First-principles data

* MgZn3Se4 (space group P-43m), W on Zn's site, an ordered alloy: DFT-r2SCAN (remark: this charge state isn't settled) nearest-neighbor W-Se distance (charge state -1) 2.55 Å, W off-site displacement, q = -1 0.42 Å